Simulation summary

When V3As2O9 in P4bm is calculated with r²SCAN+U+rVV10 shifted to the HSE06 gap, the n(0) is 2.09, the ε$_∞$ is 4.37, the real refractive index (589 nm) is 2.14, the long-wavelength birefringence is 0.177, the birefringence Δn at 589 nm is 0.187 and the Abbe value is 28.
We ran r²SCAN shifted to the HSE06 gap + SOC on KPb2(CO3)2F in P63/mmc and found that its n(0) is 1.91, its ε$_∞$ is 3.67, its real refractive index (589 nm) is 1.96, its long-wavelength birefringence is 0.224, its birefringence Δn at 589 nm is 0.247 and its Abbe value is 26.
We ran r²SCAN+rVV10 shifted to the HSE06 gap on Pd$_2$AuF$_6$ in C2/m and found that its n(0) is 2.12, its ε$_∞$ is 4.51, its real refractive index (589 nm) is 2.87, its long-wavelength birefringence is 0.462, its birefringence Δn at 589 nm is 1.067 and its direct absorption onset at α = 1 μm⁻¹ is 2.08 eV.
We ran r²SCAN shifted to the HSE06 gap on CsV2AsO8 in P-3 and found that its n(0) is 1.89, its ε$_∞$ is 3.57, its real refractive index (589 nm) is 1.94, its long-wavelength birefringence is 0.068, its birefringence Δn at 589 nm is 0.070 and its Abbe value is 25.
We ran r²SCAN+rVV10 shifted to the HSE06 gap on Ba2Sr2Sb2S in I4/mmm and found that its n(0) is 2.80, its ε$_∞$ is 7.86, its real refractive index (589 nm) is 3.55, its long-wavelength birefringence is 0.143, its birefringence Δn at 589 nm is 0.228 and its direct absorption onset at α = 1 μm⁻¹ is 1.29 eV.
When Ge3Cl5F in Cm is calculated with r²SCAN+rVV10 shifted to the HSE06 gap, the n(0) is 2.01, the ε$_∞$ is 4.05, the real refractive index (589 nm) is 2.10, the long-wavelength birefringence is 0.132, the birefringence Δn at 589 nm is 0.168 and the Abbe value is 16.
We ran r²SCAN+rVV10 shifted to the HSE06 gap on Sr3GeO in Pnma and found that its n(0) is 3.36, its ε$_∞$ is 11.3, its real refractive index (589 nm) is 3.52, its long-wavelength birefringence is 0.018, its birefringence Δn at 589 nm is 0.068 and its direct absorption onset at α = 1 μm⁻¹ is 0.78 eV.
We ran r²SCAN+rVV10 shifted to the HSE06 gap on Fr2ZnSe2 in Ibam and found that its n(0) is 2.14, its ε$_∞$ is 4.57, its real refractive index (589 nm) is 2.25, its long-wavelength birefringence is 0.086, its birefringence Δn at 589 nm is 0.096 and its Abbe value is 12.
We ran r²SCAN+rVV10 shifted to the HSE06 gap on C$_9$H$_{11}$Br$_2$NO$_5$ in P$\bar{1}$ and found that its n(0) is 1.71, its ε$_∞$ is 2.91, its real refractive index (589 nm) is 1.73, its long-wavelength birefringence is 0.045, its birefringence Δn at 589 nm is 0.052 and its Abbe value is 42.
When Rb3InSi5O12(OH)2 in Cc is calculated with r²SCAN shifted to the HSE06 gap, the n(0) is 1.56, the ε$_∞$ is 2.43, the real refractive index (589 nm) is 1.57, the long-wavelength birefringence is 0.009, the birefringence Δn at 589 nm is 0.010 and the Abbe value is 73.
When Mn3B7O13I in F-43c is calculated with r²SCAN+U shifted to the HSE06 gap, the n(0) is 1.82, the ε$_∞$ is 3.31, the real refractive index (589 nm) is 1.84, the Abbe value is 49, the direct absorption onset at α = 1 μm⁻¹ is 5.52 eV and the calculated absorption onset relative to the band gap is 0.06 eV.
When terlinguaite (Hg$_2$OCl) is calculated with r²SCAN+rVV10 shifted to the HSE06 gap, the n(0) is 2.26, the ε$_∞$ is 5.11, the real refractive index (589 nm) is 2.40, the long-wavelength birefringence is 0.422, the birefringence Δn at 589 nm is 0.526 and the Abbe value is 11. When Hg2OCl (C2/c) is measured, the refractive index is 2.64 (terlinguaite, at 589 nm, biaxial crystal).
We ran r²SCAN shifted to the HSE06 gap on Cs$_3$Nd$_2$HoO$_6$ in C2/m and found that its n(0) is 1.92, its ε$_∞$ is 3.68, its real refractive index (589 nm) is 1.96, its long-wavelength birefringence is 0.062, its birefringence Δn at 589 nm is 0.065 and its Abbe value is 35.
When ScAm(BO$_3$)$_2$ in R$\bar{3}$ is calculated with r²SCAN shifted to the HSE06 gap, the n(0) is 1.80, the ε$_∞$ is 3.24, the real refractive index (589 nm) is 1.82, the long-wavelength birefringence is 0.063, the birefringence Δn at 589 nm is 0.070 and the Abbe value is 44.
When Fr4PoS in P4/mmm is calculated with r²SCAN shifted to the HSE06 gap + SOC, the n(0) is 2.06, the ε$_∞$ is 4.25, the real refractive index (589 nm) is 2.31, the long-wavelength birefringence is 0.031, the birefringence Δn at 589 nm is 0.114 and the direct absorption onset at α = 1 μm⁻¹ is 1.80 eV.
We ran r²SCAN+rVV10 shifted to the HSE06 gap on C$_{10}$H$_{16}$ClN$_3$O$_3$ in P$\bar{1}$ and found that its n(0) is 1.84, its ε$_∞$ is 3.40, its real refractive index (589 nm) is 2.04, its long-wavelength birefringence is 0.600, its birefringence Δn at 589 nm is 1.019 and its direct absorption onset at α = 1 μm⁻¹ is 2.67 eV.
We ran r²SCAN+U shifted to the HSE06 gap on K$_2$CoCl$_2$F$_4$ in C2/m and found that its n(0) is 1.82, its ε$_∞$ is 3.29, its real refractive index (589 nm) is 1.97, its long-wavelength birefringence is 0.378, its birefringence Δn at 589 nm is 0.611 and its direct absorption onset at α = 1 μm⁻¹ is 2.80 eV.
When Sr$_6$Co$_4$O$_{13}$ in C2/m is calculated with r²SCAN+U shifted to the HSE06 gap, the n(0) is 2.42, the ε$_∞$ is 5.83, the real refractive index (589 nm) is 2.99, the long-wavelength birefringence is 0.231, the birefringence Δn at 589 nm is 0.770 and the direct absorption onset at α = 1 μm⁻¹ is 2.13 eV.
We ran r²SCAN shifted to the HSE06 gap on CrTiVS$_4$ in Cm and found that its n(0) is 3.66, its ε$_∞$ is 13.4, its real refractive index (589 nm) is 3.37, its long-wavelength birefringence is 0.648, its birefringence Δn at 589 nm is 2.615 and its direct absorption onset at α = 1 μm⁻¹ is 1.55 eV.
When KBe$_3$NiF$_9$ in P$\bar{6}$c2 is calculated with r²SCAN+U shifted to the HSE06 gap, the n(0) is 1.36, the ε$_∞$ is 1.86, the real refractive index (589 nm) is 1.37, the long-wavelength birefringence is 0.003, the birefringence Δn at 589 nm is 0.003 and the Abbe value is 110.
We ran r²SCAN shifted to the HSE06 gap on Sr$_2$PtHfO$_6$ in P2$_1$/c and found that its n(0) is 2.15, its ε$_∞$ is 4.61, its real refractive index (589 nm) is 2.21, its long-wavelength birefringence is 0.009, its birefringence Δn at 589 nm is 0.009 and its Abbe value is 26.
When Ca$_3$EuZr$_4$O$_{12}$ in Pm is calculated with r²SCAN shifted to the HSE06 gap, the n(0) is 2.08, the ε$_∞$ is 4.33, the real refractive index (589 nm) is 2.41, the long-wavelength birefringence is 0.021, the birefringence Δn at 589 nm is 0.095 and the direct absorption onset at α = 1 μm⁻¹ is 2.04 eV.
We ran r²SCAN+rVV10 shifted to the HSE06 gap on SiPF in R3m and found that its n(0) is 2.24, its ε$_∞$ is 5.03, its real refractive index (589 nm) is 2.35, its long-wavelength birefringence is 0.572, its birefringence Δn at 589 nm is 0.677 and its Abbe value is 16.
When CoAs2O6 in P-31m is calculated with r²SCAN+U shifted to the HSE06 gap, the n(0) is 1.96, the ε$_∞$ is 3.83, the real refractive index (589 nm) is 1.99, the long-wavelength birefringence is 0.064, the birefringence Δn at 589 nm is 0.065 and the Abbe value is 41.
We ran r²SCAN+U shifted to the HSE06 gap on Mg$_{14}$NiVO$_{16}$ in Pmmm and found that its n(0) is 1.74, its ε$_∞$ is 3.03, its real refractive index (589 nm) is 1.76, its long-wavelength birefringence is 0.019, its birefringence Δn at 589 nm is 0.023 and its Abbe value is 49.
We ran r²SCAN+rVV10 shifted to the HSE06 gap on C$_4$H$_8$ClNO$_2$S in P2$_1$/c and found that its n(0) is 1.75, its ε$_∞$ is 3.05, its real refractive index (589 nm) is 1.79, its long-wavelength birefringence is 0.218, its birefringence Δn at 589 nm is 0.253 and its Abbe value is 26.
When KHTeOF$_4$ in P2$_1$ is calculated with r²SCAN shifted to the HSE06 gap, the n(0) is 1.55, the ε$_∞$ is 2.39, the real refractive index (589 nm) is 1.56, the long-wavelength birefringence is 0.073, the birefringence Δn at 589 nm is 0.078 and the Abbe value is 48.
When GaCr$_5$S$_8$ in Cm is calculated with r²SCAN shifted to the HSE06 gap, the n(0) is 2.99, the ε$_∞$ is 8.97, the real refractive index (589 nm) is 3.49, the long-wavelength birefringence is 0.156, the birefringence Δn at 589 nm is 0.270 and the direct absorption onset at α = 1 μm⁻¹ is 2.28 eV.
We ran r²SCAN shifted to the HSE06 gap on Na2Cd3O4 in C2/m and found that its n(0) is 2.07, its ε$_∞$ is 4.28, its real refractive index (589 nm) is 2.28, its long-wavelength birefringence is 0.144, its birefringence Δn at 589 nm is 0.138 and its direct absorption onset at α = 1 μm⁻¹ is 2.16 eV.
We ran r²SCAN shifted to the HSE06 gap on Cs$_3$Ca$_2$F$_7$ in I4/mmm and found that its n(0) is 1.50, its ε$_∞$ is 2.25, its real refractive index (589 nm) is 1.51, its long-wavelength birefringence is 0.002, its birefringence Δn at 589 nm is 0.002 and its Abbe value is 86.
We ran r²SCAN shifted to the HSE06 gap on CsRhMo2O8 in P-3m1 and found that its n(0) is 2.00, its ε$_∞$ is 4.00, its real refractive index (589 nm) is 2.08, its long-wavelength birefringence is 0.096, its birefringence Δn at 589 nm is 0.138 and its Abbe value is 16.
We ran r²SCAN shifted to the HSE06 gap on YO2 in P-1 and found that its n(0) is 1.93, its ε$_∞$ is 3.72, its real refractive index (589 nm) is 2.02, its long-wavelength birefringence is 0.142, its birefringence Δn at 589 nm is 0.202 and its direct absorption onset at α = 1 μm⁻¹ is 2.65 eV.